Calculated properties

orthorhombic Sr₂RhPdSn₄ [Amm2, orthorhombic]
functional: r²SCAN
elastic constant C44: 20.0 GPa
elastic constant C55: 22.2 GPa
elastic constant C66: 53.6 GPa

triclinic C₅H₄CdN₁₀ [P1̄, triclinic]
functional: r2SCAN+rVV10
elastic constant C45: 2.7 GPa
elastic constant C46: 2.1 GPa
elastic constant C56: -0.8 GPa

Zr4Fe [I4/m]
functional: r²SCAN
elastic constant C11: 134 GPa
elastic constant C12: 80.5 GPa
elastic constant C13: 65.7 GPa
elastic constant C33: 170 GPa
elastic constant C44: 28.4 GPa
elastic constant C66: 38.5 GPa

rhombohedral UCo₅ [R3̄m, rhombohedral]
functional: r²SCAN
remark: elastically unstable
elastic constant C11: 227 GPa
elastic constant C12: 148 GPa
elastic constant C13: 107 GPa
elastic constant C33: 228 GPa
elastic constant C44: 0.1 GPa
elastic constant C14: -10.7 GPa

orthorhombic LaRh₂Si [Cmcm, orthorhombic]
functional: r²SCAN
elastic constant C44: 49.5 GPa
elastic constant C55: 79.9 GPa
elastic constant C66: 39.5 GPa

hexagonal Hf₄InC₂Bi [P6̄m2, hexagonal]
functional: r²SCAN
elastic constant C11: 254 GPa
elastic constant C12: 87.9 GPa
elastic constant C13: 75.6 GPa
elastic constant C33: 249 GPa
elastic constant C44: 84.4 GPa

monoclinic Gd₅Ir₂ [C2/c, monoclinic]
functional: r²SCAN
elastic constant C44: 33.0 GPa
elastic constant C55: 30.9 GPa
elastic constant C66: 15.0 GPa
elastic constant C15: 1.1 GPa
elastic constant C25: -0.8 GPa
elastic constant C35: 0.8 GPa

trigonal K₂S₂O₆ [P321, trigonal]
functional: r²SCAN
elastic constant C11: 26.1 GPa
elastic constant C12: 10.5 GPa
elastic constant C13: 8.8 GPa
elastic constant C33: 28.0 GPa
elastic constant C44: 13.2 GPa
elastic constant C14: 0.6 GPa

hexagonal Zr₃CuAl₃Si₂ [P6̄2m, hexagonal]
functional: r²SCAN
elastic constant C11: 225 GPa
elastic constant C12: 96.9 GPa
elastic constant C13: 89.5 GPa
elastic constant C33: 221 GPa
elastic constant C44: 113 GPa

CaLa2FeO6 [P-1]
functional: r2SCAN+U
elastic constant C11: 203 GPa
elastic constant C12: 98.2 GPa
elastic constant C13: 119 GPa
elastic constant C22: 218 GPa
elastic constant C23: 104 GPa
elastic constant C33: 198 GPa

monoclinic LaZrTaN₃ [P2₁/m, monoclinic]
functional: r²SCAN
elastic constant C46: -6.3 GPa

BaIrTeO6 [P312]
functional: r²SCAN
elastic constant C11: 199 GPa
elastic constant C12: 113 GPa
elastic constant C13: 55.7 GPa
elastic constant C33: 112 GPa
elastic constant C44: 34.8 GPa
elastic constant C15: -14.7 GPa

half-Heusler HfCoSb
functional: r²SCAN
elastic constant C11: 301 GPa
elastic constant C12: 79.1 GPa
elastic constant C44: 80.5 GPa

ferrielectric CuInP₂S₆
functional: r2SCAN+rVV10
elastic constant C46: 1.4 GPa

ScVAs [Pnma]
functional: r²SCAN
elastic constant C44: 102 GPa
elastic constant C55: 75.7 GPa
elastic constant C66: 115 GPa

neodymium orthoferrite (NdFeO₃)
functional: r2SCAN+U
elastic constant C11: 253 GPa
elastic constant C12: 130 GPa
elastic constant C13: 141 GPa
elastic constant C22: 294 GPa
elastic constant C23: 136 GPa
elastic constant C33: 303 GPa